Crystal & System & Method & Remark & O 1s BE (vs. E$_{vac}$ of the adsorbate-free surface, one-point calibration to experiment) [eV] & O 1s BE shift from the substrate signal [eV] \\
\hline
a-Ta$_{2}$O$_{5}$ with OH coverage of 4.7 nm⁻² & surface O atom (bonded to 2 H and Ta; donating an H bond to O; 2.3 Å below the adsorbate-free surface's top heavy atom) beside the adsorbed product of the step O-H* + O-TaCl4* → (O)2TaCl3* + HCl (earlier: TaCl5 binds at O-H and loses Cl as HCl), adsorbed at a surface density of 0.79 × 10¹⁴ per cm² & PBEsol ΔSCF on r2SCAN+rVV10 geometries & its lab check passed, but had no case like this; one small patch, and a learned potential made the glass; the surface is metastable, as it has a lower form; the product may have lower forms & 538.60 & 3.26 \\
hydroxylated monoclinic HfO2(-111), with 2.3 terminal OH, 2.3 bridging OH and 2.3 H2O per nm² & surface O atom (bonded to H and 3 Hf; donating an H bond to O; 1.5 Å below the adsorbate-free surface's top heavy atom) beside reacted acetylacetone (enol) (split into C5H7O2 (on Hf) and H (on O)), coverage 0.76 per nm² & HSE06 ΔSCF on r2SCAN+rVV10 geometries & its lab check passed, but had no case like this; other products may be lower & 536.37 & 1.65 \\